DFT results

With r²SCAN+rVV10, we obtain for the reaction Mg(hfac)* + F* + Hhfac(g) → Mg(hfac)2* + HF(g) at a top Mg atom (originally bonded to 5 F) on (110) MgF$_{2}$ surface (simulation cell with a 1.58 nm² cross-section parallel to the surface) (remark: not checked against measurements; a state may be metastable) a reaction energy of the ligand's uptake of 0.47 eV. Calculations on the second transition state in the aqueous cleavage of the Si-O bond of Si(OH)3-OB(OH)2 (a cluster model of borosilicate glass) by HF2⁻ (3 further explicit waters, etchant at 1 mol/L, associative path; at this point: H transfer) with B3LYP-D4/C-PCM yield a Si-O distance (bond to the leaving group) of 1.861 Å and a magnitude of the imaginary frequency of 434 cm-1. With r²SCAN+rVV10, we obtain for (cyclopentadienyl)trimethoxohafnium adsorbed on bare Co(0001) (0.84 nm² cell) (remark: crowded by its periodic images) a change in the cell's dipole moment on adsorption (positive if its positive end points outward) of 0.68 e Å, a change in work function on adsorption of -1.44 eV, a zero-point correction to the adsorption energy of 0.03 eV and a harmonic entropy of adsorption (250 °C, 1 bar) of -255 J/(mol K). With RPBE, we obtain for the Σ7 (0001) twist grain boundary in hcp Zr (remark: the same calculation in r2SCAN missed its lab check) a grain boundary energy of 0.307 J/m². With ωB97M-V//ωB97X-D3(BJ), we obtain for the gas-phase dissociative electron attachment e⁻ + SbF2Cl → SbF2⁻ + Cl (remark: not checked against measurements) a thermochemical threshold energy at 0 K of 2.19 eV. With transition-state theory on r²SCAN+rVV10, we obtain for the reaction HfCl4 → HfCl3* + Cl* at a full inhibitor layer of aniline (bound by aniline → C6H6N* + ½ H2; 4.3 per nm²) on NiAl(110) (clean surface) (0.92 nm² slab cell, gas phase at 10 Pa) (remark: not checked against measurements; the inhibitors move aside, over an unknown barrier; the product can fall back, so it assumes a further step that takes 1 s; the top may be a constrained point on the way into the layer; with estimated vibrations) a log10 of the net rate per site in s⁻¹, ignoring competing reactions (150 °C) of -18.1, a log10 of the net rate per site in s⁻¹, ignoring competing reactions (250 °C) of -17.0 and a log10 of the net rate per site in s⁻¹, ignoring competing reactions (350 °C) of -16.3. With r²SCAN+rVV10, we obtain for the reaction O-H* + ZrCp(NMe2)3 → O-Zr(C5H5)(NMe2)2* + HNMe2 (first ligand exchange) on hydroxylated monoclinic HfO$_{2}$(001) with 7.6×10¹⁴ cm⁻² bridging OH groups (cell cross-section 1.06 nm² parallel to the surface) (remark: not checked against measurements) an adsorption energy before reaction (negative if bound) of -1.41 eV, a reaction energy (from the separated reactants to the separated products) of -1.99 eV, a reaction energy (from the separated reactants to the separated products, at the best site found) of -2.49 eV and a reaction energy (from the separated reactants to the adsorbed products, before desorption) of -1.71 eV. With ωB97M-V//ωB97X-D3(BJ), we obtain for the gas-phase dissociative electron attachment e⁻ + Zr(NH2)(NMe2)2 → Zr(NMe2)2⁻ + NH2 (remark: not checked against measurements) a thermochemical threshold energy at 0 K of 4.08 eV. With LAK on r²SCAN geometries, we obtain for an O atom (bonded to 2 In, 1 Ga and 1 Zn; 3.34 Å from the defect) at an O vacancy (charge +2; the missing O was bonded to 3 In and 1 Zn; nearest metals In at 1.8 Å, Zn at 2.2 Å, In at 2.4 Å, In at 2.6 Å and Zn at 3.3 Å) in a-InGaZnO$_{4}$ obtained at a quenching rate of 270 K ps⁻¹ (remark: such values missed their lab check; a learned potential made the glass; includes a lasting rearrangement of the glass) a quadrupole coupling C_Q of ¹⁷O of -1.76 MHz. Calculations on the model's 44 W atoms bonded to 14 W in the electrode in a stack of amorphous HfO2 between W(110) electrodes with 6.2 more O per nm² with PBEsol on r²SCAN geometries (remark: atoms' shifts narrowly missed their lab check; one small model of the interface; the stack has a lower, rebuilt form) yield a mean initial-state W 4f binding-energy shift (relative to the mean line inside the electrode) of 0.00 eV, a lowest initial-state W 4f binding-energy shift (relative to the mean line inside the electrode) of -0.09 eV and a highest initial-state W 4f binding-energy shift (relative to the mean line inside the electrode) of 0.08 eV. With PBEsol, we obtain for monoclinic P21/c Hf$_{0.5}$Zr$_{0.5}$O$_{2}$ with 12.5% cation-site Fe doping and 3.12% of O sites vacant for charge compensation (zero stress, one Hf$_{14}$Zr$_{14}$Fe$_{4}$O$_{62}$ special quasirandom structure (SQS)) (remark: not checked against measurements) an energy relative to the polar Pca21 phase of -52.0 meV per formula unit. With rev-vdW-DF2//r²SCAN+rVV10, we obtain for the reaction O-H* + Hf(NMe2)4 → O-Hf(NMe2)3* + HNMe2 (Hf(NMe2)4 = tetrakis(dimethylamido)hafnium) at a full inhibitor layer of bis(dimethylamino)dimethylsilane (bound by SiMe2(NMe2)2 + H* → SiC4H12N* + C2H7N; 2.0 per nm²), less one molecule per cell, on (0001) surface of β-Si$_{3}$N$_{4}$ with 6.0 OH and 6.0 NH groups per square nanometre (cell footprint 1.50 nm²) (remark: not checked against measurements; the slab has a lower form) a reaction energy (from the separated reactants to the adsorbed products) of -1.46 eV. Calculations on a free-standing brookite TiO$_{2}$(100) slab with 2 cation layers (9.2 x 5.4 x 5.1 Å reference cell for hkl, uncovered surfaces) with r²SCAN+rVV10 (remark: not checked against measurements; the film left that phase as it relaxed, and what it became depends on the search) yield a spacing between cation layers 1 and 2 (counted from the surface, mean of both faces) of 1.946 Å. With r²SCAN-D4//ωB97X-D3(BJ), we obtain for the dissociative (e,2e) reaction of gas-phase SbCl$_{3}$(PH$_{3}$) leading to neutral SbCl$_{2}$(PH$_{3}$) and the Cl⁺ ion (remark: not checked against measurements) a thermochemical threshold energy at 0 K of 16.43 eV. Calculations on a substitutional Te impurity at the O site in monoclinic ZrO$_{2}$ in P2$_{1}$/c (O site in a shell of 4 Zr, mean radius 2.21 Å, charge states +4 and +3 with net moments of 0 μB and 1 μB respectively) with HSE06 (remark: it has rearranged away from the named sites; one charge is never the lowest (negative U); an unsure charge correction; such barriers missed their lab check, and real ones can be far lower) yield a Marcus capture barrier (electron capture at charge +4) of 0.11 eV. Calculations on the reaction of SnCl$_{2}$ with SiH$_{4}$ to form Sn(SiH$_{3}$)Cl and HCl in the gas phase with transition-state theory with Eckart tunneling on PW6B95-D3(BJ)//ωB97X-D3(BJ) (remark: not checked against measurements) yield a log10 of the rate constant in cm³ molecule⁻¹ s⁻¹ (100 °C, high-pressure limit) of -31.6, a log10 of the rate constant in cm³ molecule⁻¹ s⁻¹ (200 °C, high-pressure limit) of -27.5, a log10 of the rate constant in cm³ molecule⁻¹ s⁻¹ (300 °C, high-pressure limit) of -24.8 and a log10 of the rate constant in cm³ molecule⁻¹ s⁻¹ (400 °C, high-pressure limit) of -22.9. With harmonic transition-state theory on RPBE//rev-vdW-DF2, we obtain for the reaction Al(iPr-amd)I* → Al(iPr-amd)* + I* on Al/Co-terminated CoAl(110) (iPr-amd: N,N'-diisopropylacetamidinate) a log10 of the backward rate constant in s⁻¹ (300 °C, per site at unit coverages) of 7.8. Calculations on SiH$_{2}$I adsorbed at the (011) face of PtSi with Si termination (axis convention b < a < c) with RPBE//rev-vdW-DF2 (remark: the same calculation in rev-vdW-DF2 missed its lab check) yield a formation energy (against SiH4(g), HI(g) and H2(g)) of -1.23 eV. With transition-state theory on RPBE//r²SCAN+rVV10, we obtain for the etch step *MoOF + *F → MoOF2(g) (the Mo is an adatom, and takes F from the terrace) on Mo(110) with 8.0 F per nm² on its terrace (1.12 nm² cell) (remark: not checked against measurements; a lower path may exist; other bonds change too; the products lie above the transition state) a log10 of the rate constant of crossing the barrier in s⁻¹ (25 °C) of 0.7, a log10 of the rate constant of crossing the barrier in s⁻¹ (250 °C) of 6.1 and a log10 of the rate constant of crossing the barrier in s⁻¹ (600 °C) of 9.0. Calculations on pentakis(dimethylamido)tantalum adsorbed on a full inhibitor layer of acetic acid (bound by AcOH + OH* → C2H3O2* + H2O; 0.7 per nm²) on methylated amorphous SiO$_{2}$ with 2.8 Si-CH$_{3}$/nm² and 1.4 OH/nm² (model of SiOCH) (cell footprint 1.45 nm²) with ωB97M-V//r²SCAN+rVV10 (remark: not checked against measurements; one patch of a glass that a learned potential made; the slab may have a lower form) yield a molecular adsorption energy (negative if bound) of -0.75 eV. Calculations on a substitutional Ni impurity at the Nb site in NbSi$_{2}$ in P6$_{2}$22 with r2SCAN (remark: not checked against measurements) yield a formation energy relative to that of Ni's most stable site (extreme Nb-rich limit, where a native defect costs no energy) of 3.63 eV, a formation energy relative to that of Ni's most stable site (extreme Si-rich limit, where a native defect costs no energy) of 0.00 eV and a formation energy relative to that of Ni's most stable site (chemical potentials midway between their two extremes) of 0.22 eV. With RPBE//r²SCAN+rVV10, we obtain for the reaction SiH4(g) → SiH3* + H* (dissociative adsorption) at the two atoms of one dimer (bare Si and bare Si) on otherwise Cl-passivated Si(001)-2×1 surface (cell cross-section 2.36 nm² parallel to the surface) (remark: not checked against measurements) an adsorption energy before reaction (negative if bound) of -0.02 eV and a reaction energy (from the separated reactants to the product) of -1.68 eV. Calculations on free-standing monolayer MoS2 (2H) under 4% biaxial tension with rev-vdW-DF2 (remark: such values missed their lab check) yield a valence band maximum relative to the vacuum level of -5.94 eV. With rev-vdW-DF2//r²SCAN+rVV10, we obtain for the reaction [C6H4N3]* + Mo(CO)6 → [C6H4N3]Mo(CO)5* + CO at a full inhibitor layer of benzotriazole (bound by benzotriazole + OH* → C6H4N3* + H2O; 3.6 per nm²) on a-Al$_{2}$O$_{3}$ with a surface OH coverage of 7.2 per nm² (cell footprint 1.11 nm²) (remark: not checked against measurements; one patch of a glass that a learned potential made; the slab has a lower form) a transition-state energy (relative to the separated reactants) of 1.33 eV, an activation barrier (from the adsorbed state) of 1.82 eV, a reaction energy (from the separated reactants to the adsorbed products) of 0.48 eV and a reaction energy (from the separated reactants to the separated products) of 0.65 eV. With LAK on r²SCAN geometries, we obtain for an O atom (bonded to 3 In; 3.39 Å from the defect) at interstitial H (charge -1; as a hydroxyl; nearest metals Zn at 2.1 Å, In at 2.5 Å, In at 2.5 Å, In at 2.6 Å and In at 3.2 Å) in amorphous ternary oxide containing indium and zinc in a mole ratio of 5 to 1 (remark: such values missed their lab check; a learned potential made the glass; it may ionize in a larger cell; metals trap two of the electrons, and in HSE06 such forms are almost never as stable as charge +1) a quadrupole coupling C_Q of ¹⁷O of 2.87 MHz. With HSE06, we obtain for a single F-for-O substitution in an amorphous oxide with cation composition In:Ga:Zn = 1:2:1 (on a threefold-coordinated O site with Ga neighbors at 1.82, 1.85 and 2.09 Å in the pristine host) (remark: a learned potential made the glass; not checked against measurements; one site in one model; the ion has left its site, so it's more like an interstitial near a neutral vacancy) a transition level below conduction band (+1/-1) of -0.22 eV. With r2SCAN, we obtain for a Ga atom (neighbours O at 1.82, 1.83, 1.83 and 1.88 Å; nearest metal Ga at 3.03 Å; 2.47 Å from the defect) at interstitial H (charge 0; as H on metal; nearest metals Zn at 1.8 Å, Zn at 1.9 Å, Ga at 2.5 Å, Ga at 3.2 Å and Zn at 3.5 Å) in amorphous ternary oxide containing gallium and zinc in a mole ratio of 1 to 1 (remark: a learned potential made the glass; the structure isn't a minimum in HSE06; this method's Ga and In couplings were 30 to 70% too small in two measured radicals; the isotropic part lacks core polarization; this form is never the stable one in HSE06) an isotropic ⁶⁹Ga hyperfine coupling of -31.3 MHz, a principal ⁶⁹Ga hyperfine value (smallest in size) of -30.7 MHz, a principal ⁶⁹Ga hyperfine value (middle in size) of -31.3 MHz and a principal ⁶⁹Ga hyperfine value (largest in size) of -31.7 MHz. With ωB97M-V/C-PCM//B3LYP-D4, we obtain for the aqueous oxidation of the Si-Si bond of Si(BH3⁻)(SiH3)(OH)-SiH3 (a cluster model of silicon with boron) by peracetic acid (concerted oxidation with 3 additional explicit waters, etchant concentration 1 mol L⁻¹) (remark: this method missed its lab check) a Gibbs energy barrier at 25 °C (largest rise from the reactants or any minimum reached first) of 108.3 kJ/mol and a log10 of the Eyring rate per bond in s⁻¹ (25 °C, 1 mol/L of etchant) of -6.2. Calculations on gaseous SiCl(OH)3 (name: chlorotrihydroxysilane) with ωB97M-V//ωB97X-D3(BJ) (remark: not checked against measurements) yield a vertical ionization energy of 11.77 eV and an adiabatic ionization energy of 10.98 eV. With r²SCAN-D4/SMD//B3LYP-D4, we obtain for the aq. reaction producing Ge(OH)$_{2}$(ONH$_{2}$)(SiH$_{3}$) + SiH$_{4}$ from NH$_{2}$OH + Ge(OH)$_{2}$(SiH$_{3}$)$_{2}$ (in pure water, 1 M undissociated molecules, continuum solvation only) (remark: checked against only a few measurements) a Gibbs energy of reaction at 25 °C of -33.5 kJ/mol. With RPBE ΔSCF on r²SCAN+rVV10 geometries, we obtain for a Si atom (in C3H9OSi; bonded to O and 3 C) of reacted SiMe3(OMe) (split into C3H9OSi (on Al and Ru) and CH3 (on Al and Ru)) on bare RuAl(110) (coverage 1.00 per nm²) (remark: its lab check passed, but had no case like this; other products may be lower) a core-level Si 2p3/2 binding energy (from the Fermi level, calibrated to one measured line) of 101.03 eV. With PBE0-D3(BJ)//ωB97X-D3(BJ), we obtain for gaseous Ba(OH) (name: hydroxobarium) (remark: not checked against measurements) a vertical ionization energy of 4.57 eV, an adiabatic ionization energy of 4.52 eV, a vertical electron affinity of 0.60 eV, an adiabatic electron affinity of 0.62 eV and an anion vertical detachment energy of 0.63 eV.